Computed values

- MgHg2ZnTe4 (P3m1), on the lattice of CdHg2ZnTe4: PET-OMat-S+D3(BJ) (machine-learned potential) lowest optical phonon at the zone centre (negative if imaginary) 16.68 cm⁻¹
- trigonal BaSi2, under biaxial strain of -1.5% in the (10-10) plane: PBEsol lowest optical phonon at the zone centre (negative if imaginary) 147.6 cm⁻¹
- CaCdSn2P4 (calcium cadmium tin phosphide) (I-4, tetragonal): r2SCAN+D3(BJ)-ATM lowest optical phonon at the zone centre (negative if imaginary) 61.73 cm⁻¹
- RbMgAgTe2 (rubidium magnesium silver telluride) (I-4m2, tetragonal): PET-OMAD-S+D3(BJ) (machine-learned potential) lowest optical phonon at the zone centre (negative if imaginary) 55.39 cm⁻¹, mean lattice thermal conductivity at 300 K 0.849 W/(m K), lattice thermal conductivity across the c axis at 300 K 0.982 W/(m K), lattice thermal conductivity along the c axis at 300 K 0.581 W/(m K), mean lattice thermal conductivity at 300 K with a single isotope of each element 0.866 W/(m K)
- BiNO2F6 (Cmmm), at 1.5 GPa: r2SCAN+D3(BJ) lowest optical phonon at the zone centre (negative if imaginary) -45.70 cm⁻¹
- Ca3Pb6BiSb2 (calcium lead bismuth antimonide) (C2/m, monoclinic), cell parameters taken from Ca3In6BiSb2: PET-OMat-S (machine-learned potential) lowest optical phonon at the zone centre (negative if imaginary) 31.57 cm⁻¹
- NaPbSb (sodium lead antimonide) (F-43m, cubic): MACE-MPA-0 (machine-learned potential) lowest optical phonon at the zone centre (negative if imaginary) 88.91 cm⁻¹
- BiO2 (bismuth oxide) (C2/c, monoclinic), under uniaxial strain of -1.6% in the [100] direction: PBEsol lowest optical phonon at the zone centre (negative if imaginary) 53.65 cm⁻¹
- Te2As2Se (R-3m, rhombohedral): PBEsol+D3 lowest optical phonon at the zone centre (negative if imaginary) 60.79 cm⁻¹
- YIr2Sn (I4/mmm): r²SCAN lowest optical phonon at the zone centre (negative if imaginary) 115.6 cm⁻¹
- Na3AuO (sodium gold oxide) (Pm-3m, cubic): SevenNet-0 (machine-learned potential) lowest optical phonon at the zone centre (negative if imaginary) 87.08 cm⁻¹
- MgSb2O6 (C2/m, monoclinic): PBEsol lowest optical phonon at the zone centre (negative if imaginary) -46.47 cm⁻¹, mean electronic relative permittivity 4.203, long-wavelength refractive index (mean over directions) 2.050 [experiment: MgSb2O6 (bystromite, P42/mnm): refractive index = 1.885 (at 589 nm)]
- Ba4N2HI (R-3m, rhombohedral): r²SCAN lowest optical phonon at the zone centre (negative if imaginary) 24.59 cm⁻¹, mean electronic relative permittivity 5.684, long-wavelength refractive index (mean over directions) 2.384
- BaZrO3 (barium zirconium oxide) (I4/mcm, tetragonal), [110]–[001] shear strain: +4.5%: PBEsol lowest optical phonon at the zone centre (negative if imaginary) 43.26 cm⁻¹, mean electronic relative permittivity 4.957, long-wavelength refractive index (mean over directions) 2.227 [experiment: unstrained BaZrO3 (Pm-3m): electronic permittivity = 4]
- CsMg4PAs2 (P4/mmm, tetragonal), under biaxial strain of +2% in the (100) plane: LDA lowest optical phonon at the zone centre (negative if imaginary) 36.78 cm⁻¹
- CrSi2 (chromium silicide) (Fddd, orthorhombic), under biaxial strain of +3% in the (001) plane, other dimensions fixed: rev-vdW-DF2 lowest optical phonon at the zone centre (negative if imaginary) 159.8 cm⁻¹
- Tl3ClBr2 (Immm, orthorhombic): r²SCAN lowest optical phonon at the zone centre (negative if imaginary) 17.85 cm⁻¹, mean electronic relative permittivity 4.374, long-wavelength refractive index (mean over directions) 2.091
- Al2B3N4As (Imm2, orthorhombic): PBEsol lowest optical phonon at the zone centre (negative if imaginary) 164.4 cm⁻¹
- NaCeSe2 (sodium cerium selenide) (R-3m, rhombohedral): LDA lowest optical phonon at the zone centre (negative if imaginary) 120.8 cm⁻¹
- intermetallic Mg3Cu2Sn (P4/mmm, tetragonal): PBEsol lowest optical phonon at the zone centre (negative if imaginary) 52.66 cm⁻¹
- graphite (C) (P63/mmc), -1% uniaxial strain along [1-100]: LDA lowest optical phonon at the zone centre (negative if imaginary) 45.38 cm⁻¹
- BaCaGa4O8 (barium calcium gallium oxide) (Imm2, orthorhombic), under an applied pressure of 10 GPa: r²SCAN lowest optical phonon at the zone centre (negative if imaginary) 104.7 cm⁻¹, mean electronic relative permittivity 3.384, long-wavelength refractive index (mean over directions) 1.839
- Mg2PbO4 (magnesium lead oxide) (Fd-3m, cubic): PBEsol lowest optical phonon at the zone centre (negative if imaginary) 103.9 cm⁻¹
- γ-CsPbI3, under uniaxial strain of -1.6% in the [100] direction: CHGNet 0.3.0+D3(BJ) (machine-learned potential) lowest optical phonon at the zone centre (negative if imaginary) 13.56 cm⁻¹
- K2CaSn2S4 (potassium calcium tin sulfide) (C2/m, monoclinic), under biaxial strain of +3.6% in the (100) plane: r²SCAN lowest optical phonon at the zone centre (negative if imaginary) 16.17 cm⁻¹
- AuCu5Al2 (I4/mmm): PBEsol lowest optical phonon at the zone centre (negative if imaginary) 81.11 cm⁻¹, resistivity from phonons at 300 K (in the basal plane) 5.242 μΩ cm, resistivity from phonons at 300 K (along c) 6.271 μΩ cm, electron-phonon coupling constant λ 0.315, electrons' mean free path at 300 K 14.48 nm
- LuS2 (C2/m): r²SCAN lowest optical phonon at the zone centre (negative if imaginary) 68.40 cm⁻¹, mean electronic relative permittivity 6.477, long-wavelength refractive index (mean over directions) 2.545
- ZrTi2Se6 (zirconium titanium selenide) (R-3, rhombohedral), under biaxial strain of +4.5% in the (0001) plane: optB88-vdW lowest optical phonon at the zone centre (negative if imaginary) 24.15 cm⁻¹
- intermetallic TaMo4 (R-3m, rhombohedral): HSE06 lowest optical phonon at the zone centre (negative if imaginary) 185.8 cm⁻¹
- ZnCdSn2P3As (P1, triclinic), under biaxial strain of +2% in the (001) plane, other dimensions fixed: r²SCAN lowest optical phonon at the zone centre (negative if imaginary) 68.11 cm⁻¹
- ZnSiP2 (Pna21, orthorhombic): PBEsol lowest optical phonon at the zone centre (negative if imaginary) 81.06 cm⁻¹, mean electronic relative permittivity 10.77, long-wavelength refractive index (mean over directions) 3.281 [experiment: ZnSiP2 (I-42d): electronic permittivity = 9.26 (in the basal plane, 300 K, infrared reflectivity), refractive index = 3.31 (at 600 nm, in the basal plane, 300 K)]
- intermetallic MoPt2Au2 (P-3m1, trigonal), under uniaxial strain of +2% in the [1-100] direction, other dimensions fixed: r²SCAN lowest optical phonon at the zone centre (negative if imaginary) 24.25 cm⁻¹